1. VN (P-6m2), vacancy-mediated migration of rhenium, occupying the V lattice site, associated with a missing V atom: r²SCAN (remark: this method missed its lab check) diffusion activation energy at constant vacancy concentration 2.71 eV
2. TiC (Fm-3m), vacancy-mediated migration of sodium, occupying the Ti lattice site, associated with a missing Ti atom: optB86b-vdW on r2SCAN geometries (remark: the same calculation in r2SCAN missed its lab check; a lower path may be missing) diffusion activation energy at constant vacancy concentration 2.47 eV
3. RuSi (Pm-3m), vacancy-mediated migration of iridium, occupying the Si lattice site, associated with a missing Si atom: r²SCAN (remark: this method missed its lab check; an upper bound) diffusion activation energy at constant vacancy concentration 1.90 eV
4. Ti3SiC2 (P63/mmc), Mn migration by the vacancy mechanism, on Si's site, paired with a vacancy of Si: optB86b-vdW on r2SCAN geometries (remark: the same calculation in r2SCAN missed its lab check) diffusion activation energy at constant vacancy concentration 0.82 eV
5. HfC (Fm-3m), vacancy-mediated migration of germanium, occupying the C lattice site, associated with a missing C atom: RPBE on r2SCAN geometries (remark: the same calculation in r2SCAN missed its lab check) diffusion activation energy at constant vacancy concentration 3.12 eV
6. TaB2 (P6/mmm), vacancy-mediated migration of antimony, occupying the Ta lattice site, associated with a missing Ta atom: PBEsol on r2SCAN geometries (remark: the same calculation in r2SCAN missed its lab check) diffusion activation energy at constant vacancy concentration 5.39 eV
7. OsAl (Pm-3m), vacancy-mediated migration of vanadium, occupying the Al lattice site, associated with a missing Al atom: PBEsol on r2SCAN geometries (remark: the same calculation in r2SCAN missed its lab check; a lower, disordered structure isn't counted) diffusion activation energy at constant vacancy concentration 4.65 eV
8. RhAl (Pm-3m), vacancy-mediated migration of chromium, occupying the Rh lattice site, associated with a missing Rh atom: PBEsol on r2SCAN geometries (remark: the same calculation in r2SCAN missed its lab check; an upper bound) diffusion activation energy at constant vacancy concentration 3.48 eV
9. Ta2AlC (P6_3/mmc), vacancy-mediated migration of molybdenum, occupying the Al lattice site, associated with a missing Al atom: optB86b-vdW on r2SCAN geometries (remark: the same calculation in r2SCAN missed its lab check) diffusion activation energy at constant vacancy concentration 1.30 eV
10. Ti2CN (I4_1/amd), vacancy-mediated migration of cadmium, atomically ordered alloy, impurity substituting for titanium and paired with a vacant titanium site: optB86b-vdW on r2SCAN geometries (remark: the same calculation in r2SCAN missed its lab check) diffusion activation energy at constant vacancy concentration 4.17 eV
11. NbC (Fm-3m), Ti migration by the vacancy mechanism, on Nb's site, paired with a vacancy of Nb: optB86b-vdW on r2SCAN geometries (remark: the same calculation in r2SCAN missed its lab check) diffusion activation energy at constant vacancy concentration 5.15 eV
12. ZrB2 (P6/mmm), La migration by the vacancy mechanism, on Zr's site, paired with a vacancy of Zr: optB86b-vdW on r2SCAN geometries (remark: the same calculation in r2SCAN missed its lab check; may not be converged with the cell's size) diffusion activation energy at constant vacancy concentration 5.76 eV